Compound; System; Functional; Remark; d_TS(Mo-C), breaking bond [angstrom]; Transition-state C–O distance for the bond being formed [angstrom]; Imaginary frequency of the transition state (magnitude, rigid slab) [cm-1]; q_Bader(ads) at the TS [e]; Zero-point energy correction to the forward activation energy [eV]
reaction MoCp(CO)2(NO)* + O* → MoCp(CO)(NO)* + CO2* on Mo(110) precovered with 11.4 O per nm²; lateral cell area: 1.75 nm²; rev-vdW-DF2; "the layer has a lower arrangement that the search missed; the layer rearranges into a higher form than its reference, and a lower one may exist"; 2.61; 1.22; 165; -0.80; 0.03